| formula | system | theory | remark | segregation energy at the preferred site with respect to the substitutional position in bulk Ru (negative = exothermic) [eV] |
|---|---|---|---|---|
| Ga at the (11-21)[1-100] symmetric tilt grain boundary of hcp Ru | one impurity atom per 0.84 nm² | DFT-r2SCAN | this method missed its lab check | -0.62 |